Relaxed structures from a DFT study of interstitial H near the interface of HfO2/SiO2 on Si(110)

They can include metastable forms and reference structures, such as a clean host or a free molecule. Learned potentials proposed many of the starting structures, and made any amorphous part.

A periodic cell (H9Hf68O260Si244, charge -1), relaxed in HSE06:
581
Lattice="10.8885 11.549 0 -10.8885 11.549 0 -0.6497 0.8591 35.8661" pbc="T T T"
Si 2.403 5.853 0.191
Si 2.402 17.406 0.19
Si -2.863 5.997 0.302
Si 1.178 7.907 0.334
Si -4.169 7.973 0.278
Si 6.716 7.973 0.277
Si -8.338 9.86 0.255
Si 2.549 9.859 0.26
Si -2.979 10.037 0.349
Si 7.907 10.037 0.349
Si -2.865 17.546 0.301
Si 1.177 19.458 0.332
Si -4.121 15.509 0.368
Si 6.768 15.51 0.368
Si -4.382 11.928 0.535
Si 6.505 11.929 0.534
Si -2.775 13.597 0.532
Si 8.112 13.597 0.532
Si -8.294 13.681 0.481
Si 2.594 13.685 0.482
Si 1.118 3.938 0.555
Si -9.651 11.772 0.569
Si 1.24 11.773 0.571
Si 1.117 15.491 0.554
Si 3.931 5.959 2.094
Si 3.931 17.514 2.091
Si -5.577 7.907 2.195
Si 5.308 7.904 2.195
Si -6.996 9.797 2.222
Si 3.892 9.796 2.232
Si -1.543 5.975 2.288
Si -0.163 7.915 2.295
Si -1.554 9.852 2.278
Si -5.535 15.611 2.284
Si 5.353 15.618 2.284
Si -1.547 17.527 2.287
Si -0.165 19.465 2.293
Si -1.556 21.402 2.277
Si -1.446 2.096 2.432
Si -5.703 11.752 2.409
Si 5.184 11.753 2.408
Si -1.445 13.646 2.432
Si -6.954 13.722 2.389
Si 3.936 13.726 2.389
Si -0.116 0.169 2.459
Si -0.187 4.052 2.459
Si -0.116 11.718 2.46
Si -0.189 15.604 2.458
Si 2.595 5.982 4.122
Si 2.598 17.539 4.12
Si -2.874 5.994 4.218
Si -4.263 7.888 4.171
Si 1.195 7.887 4.216
Si 6.62 7.891 4.169
Si -8.316 9.795 4.191
Si -2.891 9.806 4.217
Si 2.571 9.792 4.205
Si 7.996 9.806 4.216
Si 6.644 11.733 4.247
Si -4.228 15.616 4.233
Si 6.661 15.622 4.233
Si -2.884 17.539 4.215
Si 1.193 19.441 4.214
Si 1.211 4.085 4.318
Si -9.642 11.732 4.315
Si -4.246 11.731 4.253
Si 1.252 11.732 4.313
Si -8.343 13.702 4.278
Si -2.901 13.665 4.266
Si 2.545 13.706 4.276
Si 7.982 13.671 4.263
Si 1.216 15.642 4.312
Si 3.919 5.973 6.099
Si -5.592 7.886 6.108
Si 5.282 7.887 6.102
Si -6.944 9.797 6.107
Si -1.524 9.803 6.147
Si 3.94 9.811 6.13
Si -5.599 15.606 6.141
Si 5.288 15.613 6.14
Si -1.531 17.533 6.138
Si 3.921 17.531 6.099
Si -0.156 19.437 6.147
Si -1.525 21.363 6.144
Si -1.524 2.13 6.178
Si -0.166 4.066 6.228
Si -1.53 5.986 6.151
Si -0.145 7.888 6.152
Si -5.606 11.741 6.158
Si -0.167 11.739 6.164
Si 5.282 11.747 6.151
Si 10.72 11.749 6.171
Si -6.952 13.681 6.166
Si -1.51 13.684 6.178
Si 3.939 13.685 6.161
Si -0.157 15.62 6.221
Si -2.913 6 8.047
Si 6.615 7.89 8.031
Si -8.324 9.798 8.003
Si -9.652 11.73 8.032
Si 1.23 11.742 8.029
Si -2.897 17.531 8.043
Si 1.229 19.433 8.044
Si 1.219 4.039 8.141
Si 2.58 5.96 8.068
Si -4.31 7.895 8.073
Si 1.233 7.898 8.061
Si -2.913 9.793 8.059
Si 2.584 9.82 8.063
Si 7.979 9.808 8.062
Si -4.223 11.752 8.058
Si 6.638 11.755 8.065
Si -8.309 13.665 8.083
Si -2.877 13.685 8.099
Si 2.575 13.679 8.075
Si 8.002 13.684 8.108
Si -4.248 15.602 8.068
Si 1.219 15.601 8.14
Si 6.64 15.607 8.066
Si 2.59 17.51 8.073
Si -1.476 5.992 9.901
Si 5.248 7.893 9.95
Si -5.744 8.031 9.95
Si -0.191 11.726 9.864
Si -1.466 17.551 9.902
Si -0.182 23.269 9.866
Si -1.478 2.114 10.013
Si 3.922 5.938 10.028
Si -0.139 7.913 9.963
Si -1.536 9.813 9.97
Si 3.914 9.832 10.024
Si -7.186 10.116 10.034
H -8.159 11.499 10.014
Si -5.557 11.79 9.977
Si 5.267 11.761 9.972
Si -6.984 13.67 10.024
Si -1.477 13.675 10.011
Si 3.898 13.697 10.021
Si -5.591 15.578 10.002
Si 5.297 15.601 10.001
Si 3.941 17.53 10.028
Si -0.126 19.469 9.964
Si -1.532 21.365 9.97
Si -0.16 4.067 10.068
Si -0.156 15.623 10.067
Si -4.217 7.888 11.723
Si -9.743 11.717 11.739
Si 1.126 11.73 11.745
Si -2.818 6.018 11.78
Si 6.705 7.882 11.774
Si 6.672 11.771 11.842
Si -8.515 13.71 11.847
Si 2.37 13.715 11.846
Si -4.031 15.576 11.79
Si 6.854 15.58 11.789
Si -2.8 17.549 11.788
Si 1.245 7.862 11.868
Si -2.859 9.811 11.93
Si 8.035 9.825 11.928
Si -4.189 11.774 11.86
Si 1.234 19.389 11.892
Si 2.546 5.935 11.979
Si -8.406 9.811 12.048
Si 2.518 9.84 11.955
Si -2.768 13.619 11.98
Si 8.102 13.615 11.969
Si 2.556 17.48 11.975
Si 1.035 4.061 12.121
Si 1.038 15.618 12.119
Si -5.507 15.647 13.52
Si 5.378 15.653 13.518
Si -5.734 11.976 13.588
Si 5.152 11.981 13.589
Si -7.046 13.891 13.589
Si 3.843 13.895 13.589
Si -5.488 8.004 13.652
Si 5.379 8.005 13.669
Si -6.785 9.906 13.75
Si 4.094 9.921 13.726
Si -0.134 11.705 13.688
Si -0.147 23.276 13.671
Si -1.615 5.994 13.778
Si 4.075 6 13.787
Si -0.081 7.777 13.77
Si -1.4 9.681 13.822
Si -1.625 17.534 13.799
Si 4.079 17.558 13.786
Si -0.1 19.319 13.783
Si -1.4 21.245 13.83
Si -1.681 1.898 14.101
Si -0.455 3.989 14.127
Si -1.657 13.451 14.103
Si -0.442 15.54 14.137
O -9.682 11.885 14.663
O 1.226 11.851 14.667
H -5.028 12.23 14.848
H 5.868 12.223 14.843
H -2.591 6.205 14.883
O -4.511 8.323 14.938
H -2.625 17.718 14.888
O 6.338 8.339 14.963
O -7.579 14.327 15.126
O 3.3 14.334 15.12
O 0.823 7.794 15.18
O -5.244 15.513 15.191
O 5.64 15.507 15.189
O 0.813 19.33 15.188
O 3.516 5.474 15.281
O -2.129 9.338 15.272
O 3.519 17.029 15.282
O -2.15 20.887 15.268
O -6.965 9.701 15.391
O 3.839 9.712 15.354
O -2.634 13.025 15.395
O 8.234 13.037 15.402
O 0.229 4.228 15.644
O 0.246 15.786 15.649
Si -6.768 15.582 15.83
Si 4.116 15.586 15.829
Si -3.611 9.228 15.913
Si 7.266 9.234 15.923
O -4.032 10.788 16.106
O 6.844 10.793 16.116
Si -9.648 11.53 16.22
Si 1.244 11.526 16.233
O 0.422 10.144 16.382
O 0.426 21.691 16.356
Si 0.914 8.614 16.555
Si -3.267 12.134 16.613
Si 7.613 12.14 16.62
Si 0.918 20.166 16.553
Si -7.444 9.91 16.888
Si 3.432 9.902 16.88
O -8.201 11.343 16.902
O 2.684 11.34 16.929
O -10.391 12.671 17.027
O 0.501 12.687 17.011
Si -0.145 4.493 17.178
O 2.409 8.669 17.174
Si -0.134 16.05 17.182
O 2.414 20.228 17.168
O -3.707 8.497 17.34
O 7.185 8.498 17.347
O -1.5 5.373 17.351
O -6.831 15.475 17.424
O 4.051 15.474 17.422
O -1.489 16.931 17.353
O -4.346 12.966 17.52
O 6.532 12.968 17.527
O -2.101 11.655 17.637
O 8.781 11.659 17.641
O -0.054 8.02 17.677
O -0.046 19.585 17.685
O -0.473 3.159 18.023
O 1.04 5.247 17.987
O -0.468 14.714 18.024
O 1.049 16.803 17.994
O -6.381 9.931 18.11
O 4.512 9.911 18.087
Si 0.475 1.925 18.396
Si 0.476 13.476 18.391
O -3.842 5.887 18.643
O -3.834 17.438 18.643
Si -2.253 5.754 18.703
Si -2.245 17.307 18.705
O -8.957 13.863 19.004
O 1.932 13.862 19.002
Si -4.368 13.354 19.099
Si 6.518 13.356 19.104
O -1.912 7.331 19.151
Hf -4.038 7.943 19.163
Si -0.412 8 19.227
O -1.905 18.882 19.157
Hf -4.031 19.492 19.169
Si -0.406 19.557 19.233
O -3.58 14.718 19.341
O 7.306 14.721 19.343
Hf -7.237 15.266 19.33
Hf 3.65 15.268 19.331
Hf -1.768 11.136 19.485
Hf 9.122 11.141 19.488
O -0.109 1.022 19.646
Si 1.236 5.537 19.588
Si 4.225 9.486 19.644
O -0.108 12.567 19.636
Si 1.241 17.093 19.595
O -6.117 7.915 19.666
O 4.776 7.913 19.665
Si -6.669 9.489 19.658
O -5.875 13.609 19.743
O 5.011 13.612 19.747
O 2.821 5.566 19.819
O 2.826 17.121 19.827
O -3.176 9.627 19.878
O 7.719 9.629 19.88
O 0.576 6.977 19.982
O -0.516 9.437 19.963
O -3.622 12.167 19.966
O 7.266 12.171 19.969
O 0.582 18.534 19.988
O -0.513 20.993 19.97
O -1.9 4.993 20.087
O -8.159 9.803 20.14
O 2.736 9.802 20.129
O -1.896 16.541 20.088
O 0.565 4.369 20.474
O 0.569 15.923 20.476
O -5.874 16.338 20.495
O 5.012 16.336 20.498
Hf -3.9 4.559 20.719
O -5.659 10.13 20.741
O 5.236 10.136 20.719
Hf -3.898 16.107 20.717
O -4.196 6.727 21.01
O -4.192 18.275 21.011
Hf -9.277 13.017 21.065
Hf 1.611 13.014 21.061
O -7.887 14.499 21.122
O 2.998 14.499 21.122
Hf 4.49 6.647 21.412
Hf 4.485 18.196 21.411
O -1.853 11.29 21.527
O 9.033 11.293 21.531
Hf -3.974 10.767 21.593
Hf 6.913 10.767 21.592
O -7.717 12.035 21.796
O 3.172 12.033 21.789
Hf -0.799 4.668 21.921
Hf -0.797 16.213 21.922
O 3.092 7.971 22.023
O -10.168 11.206 21.989
O 0.722 11.202 21.982
Hf -6.298 13.655 21.968
Hf 4.589 13.654 21.967
O 3.09 19.521 22.029
O -1.349 7.454 22.1
Hf -8.407 10.003 22.144
Hf 2.485 10 22.136
O -4.502 14.618 22.06
O 6.385 14.617 22.061
O -1.348 19.007 22.103
Hf -0.899 9.437 22.228
Hf -0.9 20.99 22.232
O -2.82 5.034 22.517
O -2.816 16.582 22.516
O -3.098 9.217 22.596
O -5.23 12.012 22.625
O 5.655 12.01 22.623
O -3.1 20.766 22.596
O -1.446 2.889 22.701
O -1.445 14.434 22.701
O 1.01 2.164 22.817
O 3.398 5.583 22.788
Hf -3.161 7.128 22.806
O 1.01 13.709 22.815
O 3.395 17.132 22.79
Hf -3.158 18.677 22.807
O 0.947 8.785 22.936
O 0.945 20.336 22.943
O 0.515 5.558 22.983
O 0.512 17.106 22.986
O -5.286 7.398 23.102
O 5.603 7.399 23.101
Hf -0.752 12.431 23.231
Hf 10.135 12.435 23.233
Hf 1.781 6.981 23.445
Hf 1.779 18.531 23.448
O -7.133 14.444 23.714
O 3.753 14.444 23.713
Hf -3.317 14.454 23.749
Hf 7.571 14.457 23.749
O -7.11 10.022 23.764
O 3.78 10.021 23.758
O -1.093 10.498 23.89
O -2.659 12.527 23.879
O 8.229 12.532 23.881
O -1.096 22.05 23.893
O -4.915 16.232 24.453
O 5.972 16.232 24.453
Hf -6.88 16.389 24.524
Hf 4.007 16.389 24.525
Hf -6.016 8.491 24.618
Hf 4.873 8.491 24.618
O -4.615 10.124 24.629
O 6.273 10.125 24.631
Hf -5.928 11.678 24.571
Hf 4.96 11.678 24.571
O -2.562 6.712 24.749
Hf -8.981 13.849 24.729
Hf 1.907 13.848 24.729
O -2.561 18.259 24.75
O 3.329 7.112 24.831
O -4.838 13.417 24.805
O 6.049 13.418 24.805
O 3.328 18.66 24.832
O -10.694 12.708 25.005
O 0.195 12.705 25.004
O 2.087 4.28 25.262
O -7.764 12.33 25.252
O 3.124 12.329 25.252
O 2.086 15.828 25.263
O 0.687 6.803 25.358
Hf -2.618 10.535 25.402
Hf 8.27 10.536 25.404
O 0.687 18.351 25.36
O -2.946 3.519 25.648
O -2.945 15.066 25.647
Hf -3.748 5.445 26.013
O -5.03 7.086 25.999
O -1.218 9.189 25.982
Hf -3.748 16.993 26.012
O -5.029 18.635 25.998
O -1.22 20.737 25.983
Hf -1.095 7.318 26.112
Hf -1.096 18.867 26.113
O -1.988 12.016 26.465
O 8.9 12.017 26.466
O -6.392 9.227 26.592
O 4.497 9.227 26.591
O -5.652 11.804 26.632
O 5.236 11.804 26.633
O 3.892 5.412 26.651
Hf -4.451 13.894 26.745
Hf 6.436 13.895 26.745
O 3.892 16.961 26.652
Hf 1.753 5.677 26.799
Hf 1.753 17.226 26.8
O -9.289 13.605 26.882
O 1.599 13.604 26.881
Hf -10.986 12.077 27.045
Hf -0.097 12.075 27.045
O -3.535 9.869 27.077
O 7.353 9.869 27.079
O -6.482 14.113 27.21
O 4.405 14.113 27.21
O -2.308 6.131 27.325
O -2.309 17.679 27.325
O -9.158 10.838 27.372
O 1.731 10.837 27.372
Hf -7.643 12.353 27.408
Hf 3.245 12.353 27.409
O -4.66 15.821 27.412
O 6.228 15.822 27.412
Hf -6.437 7.337 27.459
Hf 4.452 7.337 27.458
O 0.144 4.682 27.571
O 2.439 7.542 27.605
O 0.144 16.231 27.572
O 2.438 19.091 27.605
Hf -5.186 10.209 27.911
Hf 5.702 10.21 27.912
O -0.134 7.425 27.979
O -0.135 18.973 27.98
Hf 1.115 9.041 28.271
Hf 1.114 20.59 28.27
Hf -6.491 15.738 28.428
Hf 4.397 15.738 28.429
O -0.426 1.768 28.474
O 2.458 4.558 28.47
O -0.495 10.461 28.484
O -4.054 13.162 28.505
O 6.832 13.163 28.505
O -0.426 13.315 28.474
O 2.457 16.106 28.471
O -0.496 22.01 28.483
Hf 1.036 3.053 28.7
Hf 1.035 14.601 28.699
O -5.554 8.506 28.933
O 5.333 8.506 28.933
Hf -1.122 5.681 28.981
O -6.608 11.439 29.01
O 4.28 11.439 29.012
Hf -1.122 17.229 28.982
O -5.989 17.616 29.029
O 4.898 17.616 29.03
O -8.26 13.386 29.263
O 2.627 13.385 29.264
O -2.634 4.626 29.73
O -2.832 11.294 29.685
O 8.054 11.294 29.684
O -2.634 16.175 29.73
Si -1.364 22.203 29.849
Si -1.362 10.654 29.851
Si -3.574 12.703 29.965
Si 7.313 12.704 29.965
O 0.191 4.347 30.133
O 1.743 8.958 30.074
O 0.19 15.895 30.133
O 1.742 20.506 30.072
O -6.211 14.847 30.325
O 4.676 14.847 30.326
O -1.636 9.19 30.373
O -1.638 20.738 30.37
O -1.167 6.752 30.642
Hf -5.531 7.23 30.636
Hf 5.357 7.229 30.636
Hf -6.788 12.691 30.588
Hf 4.1 12.691 30.589
O -2.558 13.747 30.63
O 8.33 13.748 30.629
O -1.167 18.3 30.642
O -0.452 11.506 30.87
O -4.863 12.457 30.896
O 6.024 12.458 30.897
O -0.456 23.055 30.869
O -3.669 7.587 31.024
O -3.669 19.134 31.023
Si -2.719 3.747 31.072
Si -2.718 15.296 31.073
Si -2.106 7.916 31.217
Si -2.106 19.465 31.216
O -6.902 8.397 31.379
O 3.988 8.397 31.38
Si 2.395 8.489 31.497
Si 2.394 20.038 31.495
O 0.426 2.326 31.644
O 0.428 13.874 31.646
Si 0.05 3.907 31.705
Si 0.051 15.455 31.706
Si -5.697 15.599 31.723
Si 5.191 15.6 31.723
O -6.048 17.147 31.703
O 4.84 17.148 31.704
O 1.793 7.048 31.916
O -4.1 15.454 31.88
O 6.788 15.454 31.879
O 1.792 18.597 31.915
O -1.501 4.089 32.106
O -7.592 11.78 32.123
O 3.298 11.78 32.127
Si -11.107 12.457 32.135
Si -0.215 12.457 32.137
O -1.5 15.637 32.107
O 1.103 4.668 32.66
O 1.995 9.522 32.657
O 1.103 16.217 32.66
O 1.992 21.071 32.654
O -1.909 8.32 32.769
O -6.457 14.664 32.829
O 4.43 14.666 32.83
O -1.911 19.869 32.768
O -1.598 12.662 32.94
O 9.287 12.662 32.938
Si -8.605 11.031 33.138
Si 2.286 11.031 33.142
O -10.02 11.797 33.108
O 0.871 11.796 33.111
Si 1.288 6.202 33.186
Si 1.286 17.752 33.185
O -0.183 6.621 33.669
O -0.184 18.171 33.669
Si -1.309 7.674 34.099
Si -1.311 19.224 34.098
O 2.27 6.416 34.476
Si -1.917 12.7 34.517
Si 8.97 12.7 34.516
Si -6.522 14.615 34.461
Si 4.366 14.617 34.461
O 2.269 17.967 34.475
O -8.142 10.934 34.697
O 2.747 10.933 34.703
O -2.464 6.883 34.901
H -5.713 8.8 34.947
H 5.17 8.799 34.948
O -2.705 11.334 34.907
O 8.181 11.334 34.907
O -2.73 14.042 34.937
O 8.156 14.041 34.937
O -8.063 14.621 34.942
O 2.825 14.625 34.943
O -2.466 18.434 34.9
O -0.624 8.825 35.005
O -5.838 13.247 35.009
O 5.048 13.249 35.009
O -5.758 15.962 34.96
O 5.13 15.964 34.96
O -0.625 20.376 35.002
O -0.498 1.246 35.235
O -0.498 12.796 35.238
H -0.474 4.625 35.281
H -0.474 16.175 35.28
